Computed values

compound, symmetry, theory, CBM effective mass [mₑ]
TiCoBi, F-43m, DFT (PBEsol), 2.04